## ZnMgSe2 (space group No. 115), Pd(Mg) defect, chemically ordered alloy
DD-RSH-CAM results
highest stable defect charge state: 1 e
lowest charge state that is stable: -1 e

## HZO (space group No. 2), Ba(Zr) defect, chemically ordered alloy
HSE06 results
highest stable defect charge state: 4 e
lowest charge state that is stable: -2 e